Computed values

At the GAM level, Ca substituting for Na in RbNa2AuO2 in Pnnm (1 in 16) (remark: doubtful) shows a net magnetic moment of the simulation cell (spin only) of 0.250 Bohr magnetons and a highest spin moment of any atom of 0.013 Bohr magnetons.